- La-Ni-Cu compound LaNi3Cu2 in P6/mmm, no. 191, cobalt substitutional on copper, 1 out of 12: DFT (PBEsol) density of states within about 0.4 eV of the Fermi energy 0.779 states/eV per atom, degree of spin polarisation around EF -9.41 %, net μ_spin per cell 1.312 μ_B, maximum spin magnetic moment on a single atom 0.772 μ_B
- cobalt palladium selenide (Co4PdSe8) in I-4m2, no. 119: DFT-LDA density of states within about 0.4 eV of the Fermi energy 0.660 states/eV per atom
- SnGe3C2 in P3m1, no. 156, neutral germanium vacancy (site 1 of 3), 24 atoms per supercell: DFT (PBEsol) density of states within about 0.4 eV of the Fermi energy 0.211 states/eV per atom
- titanium zinc nitride (Ti3ZnN) in P6_3/mmc, no. 194, arsenic substitutional on nitrogen, 1 out of 6: r2SCAN meta-GGA density of states within about 0.4 eV of the Fermi energy 0.530 states/eV per atom
- lanthanum tin oxide (La6SnO12) in R-3, no. 148, neutral lanthanum vacancy, 38 atoms per supercell: HSE06 hybrid DFT density of states within about 0.4 eV of the Fermi energy 0.686 states/eV per atom
- Mg-Pd-Ga compound MgPd6Ga8 in R-3, no. 148: MS-PBEl density of states within about 0.4 eV of the Fermi energy 0.270 states/eV per atom
- Zr-V-Sn compound ZrV6Sn4 in C2/m, no. 12: SCAN+rVV10 density of states within about 0.4 eV of the Fermi energy 0.562 states/eV per atom
- scandium indium carbide (Sc2InC) in R-3m, no. 166, tin substitutional on indium, 1 out of 7: DFT (PBEsol) density of states within about 0.4 eV of the Fermi energy 0.535 states/eV per atom
- Cu2Sb2S5, titanium substitutional on antimony in a sheet, 1 out of 8: r2SCAN+D3(BJ)-ATM (remark: doubtful: the cells may differ in a second way, such as a distortion that only some of them made, so their differences needn't come from the stated change) density of states within about 0.4 eV of the Fermi energy 0.491 states/eV per atom
- Ca-Al compound Ca5Al4 in C2/m, no. 12, cadmium substitutional on aluminum (next to 1 Al), 1 out of 16: SG4 density of states within about 0.4 eV of the Fermi energy 0.753 states/eV per atom
- Nb-Cu-Zn compound Nb2CuZn3 in P6_3/mmc, no. 194, neutral niobium vacancy, 36 atoms per supercell: BEEF-vdW density of states within about 0.4 eV of the Fermi energy 0.738 states/eV per atom
- Y-Co-Ni compound YCo4Ni8 in C2/m, no. 12, neutral cobalt antisite on the nickel site (10-fold site), 26 atoms per supercell: HSE06 hybrid DFT density of states within about 0.4 eV of the Fermi energy 0.262 states/eV per atom, degree of spin polarisation around EF -12.75 %, net μ_spin per cell 28.37 μ_B, maximum spin magnetic moment on a single atom 2.107 μ_B
- ZrNbCN in Pmm2, no. 25, neutral zirconium vacancy (next to 4 C and 2 N), 32 atoms per supercell: r2SCAN meta-GGA density of states within about 0.4 eV of the Fermi energy 0.292 states/eV per atom
- Y3Ir7B2 in C2/m: r2SCAN meta-GGA density of states within about 0.4 eV of the Fermi energy 0.705 states/eV per atom
- AuInSSe in Cm: DFT (PBEsol) density of states within about 0.4 eV of the Fermi energy 0.248 states/eV per atom, G_Hill 10.91 GPa, modulus of elasticity (Hill average) 30.44 GPa, Poisson's ratio from the Hill-averaged bulk and shear moduli 0.396, polycrystalline longitudinal elastic wave velocity vl 3.054 km/s, polycrystalline transverse sound velocity 1.269 km/s
- Ca-Mg compound Ca4Mg3 in R-3, no. 148, neutral calcium antisite on the magnesium site, 28 atoms per supercell: HISS density of states within about 0.4 eV of the Fermi energy 0.702 states/eV per atom
- Sc2MnPt9 in P4/mmm, neutral O interstitial, 24-atom cell: EV93 density of states within about 0.4 eV of the Fermi energy 0.661 states/eV per atom, degree of spin polarisation around EF 10.34 %, net μ_spin per cell 8.839 μ_B, maximum spin magnetic moment on a single atom 3.834 μ_B
- La2Rh3AuGa4 in P-4m2, neutral Rh vacancy (4-fold site), 30-atom cell: r2SCAN+SOC density of states within about 0.4 eV of the Fermi energy 0.650 states/eV per atom
- Cu2HgGeSe2Te2 in C2, no. 5, gold substitutional on mercury, 1 out of 4: SOGGA density of states within about 0.4 eV of the Fermi energy 0.278 states/eV per atom
- Ti-Cr compound TiCr2 in Fd-3m, no. 227, molybdenum substitutional on titanium, 1 out of 8: r2SCAN meta-GGA density of states within about 0.4 eV of the Fermi energy 0.591 states/eV per atom
- HfTiIr2Co2Zn2 in P-4m2, no. 115, neutral zinc antisite on the hafnium site, 32 atoms per supercell: r2SCAN meta-GGA (remark: doubtful: the average over energy may be far from the value at the Fermi level itself, and can even change the other way) density of states within about 0.4 eV of the Fermi energy 0.304 states/eV per atom
- Ta-Mo compound TaMo7 in R-3m, no. 166, tungsten substitutional on molybdenum (site 2 of 4), 1 out of 28: HSE06 hybrid DFT density of states within about 0.4 eV of the Fermi energy 0.384 states/eV per atom
- Pd6Se7Cl in P2_1/m, no. 11, intermediate pair: DFT (PBEsol) density of states within about 0.4 eV of the Fermi energy 0.551 states/eV per atom, pair interaction energy (negative = attractive) 0.051 eV
- B2 CaPd: DFT (PBEsol) density of states within about 0.4 eV of the Fermi energy 0.380 states/eV per atom
- La-Pd-Cu-Ga compound La2Pd4CuGa3 in P-4m2, no. 115, neutral gallium antisite on the palladium site (site 2 of 3), 30 atoms per supercell: HISS density of states within about 0.4 eV of the Fermi energy 0.482 states/eV per atom
- 211 MAX phase Ta2AlC, nitrogen substitutional on carbon, 1 out of 8: HSE06 hybrid DFT density of states within about 0.4 eV of the Fermi energy 0.265 states/eV per atom
- PdAl in P213, Na substituting for Pd, 1 in 16: TM density of states within about 0.4 eV of the Fermi energy 0.252 states/eV per atom
- hafnium titanium nickel silicide (HfTi2Ni2Si3) in Pm, no. 6, copper substitutional on nickel (5-fold site), 1 out of 8: HSE06 hybrid DFT density of states within about 0.4 eV of the Fermi energy 0.520 states/eV per atom
- TiMo3S5Se3 in Cm, no. 8, neutral sulfur vacancy (site 4 of 5), 24 atoms per supercell: DFT-LDA density of states within about 0.4 eV of the Fermi energy 0.401 states/eV per atom
- sodium barium nitride (Na16Ba6N) in Im-3m, no. 229, neutral hydrogen at an interstitial site, 46 atoms per supercell: HSE06 hybrid DFT density of states within about 0.4 eV of the Fermi energy 0.621 states/eV per atom
- La6GeTe3S2 in C2/m, no. 12: r2SCAN+D3(BJ)-ATM+SOC density of states within about 0.4 eV of the Fermi energy 0.459 states/eV per atom
- Hf2PSe in R3m, no. 160: DFT-LDA density of states within about 0.4 eV of the Fermi energy 0.547 states/eV per atom